DFT results

C at the bcc W Σ17 (530)[001] symmetric tilt grain boundary, most stable interstitial site, one solute atom per 0.88 nm² by DFT (r2SCAN) (remark: this method missed its lab check) -> segregation energy from an interstitial site in bulk W (negative if bound) -2.83 eV